Simulation summary

* InAl7N8 (space group Cm), As on Al's site, an ordered alloy, on the 2a site with 4 N neighbours at a mean 1.91 Å: DFT-HSE06 distance from the As atom to its nearest neighbour, N (charge -2) 1.99 Å, displacement of the As atom from the lattice site (charge -2) 0.55 Å
* alpha-silicon nitride (space group P31c, no. 159), As dopant on a Si site (AsSi), 6c site, 4-fold coordinated by nitrogen, average site–N distance 1.74 Å: DFT-r2SCAN distance from the As atom to its nearest neighbour, N (charge -1) 1.89 Å, displacement of the As atom from the lattice site (charge -1) 1.46 Å, distance from the As atom to its nearest neighbour, N (charge -3) 1.91 Å, displacement of the As atom from the lattice site (charge -3) 1.71 Å
* Si2ON2 (space group Cmc21), As on Si's site: DD-RSH-CAM distance from the As atom to its nearest neighbour, N (charge -4) 1.94 Å, displacement of the As atom from the lattice site (charge -4) 1.33 Å
* orthorhombic tantalum(V) nitride (space group Cmcm, no. 63), As dopant on a Ta site (AsTa), site 8f (6 × N, mean bond length 2.09 Å): DFT-r2SCAN distance from the As atom to its nearest neighbour, N (charge +4) 1.74 Å, displacement of the As atom from the lattice site (charge +4) 0.74 Å, distance from the As atom to its nearest neighbour, N (charge 0) 1.80 Å, displacement of the As atom from the lattice site (charge 0) 0.17 Å, distance from the As atom to its nearest neighbour, N (charge -2) 1.88 Å, displacement of the As atom from the lattice site (charge -2) 0.14 Å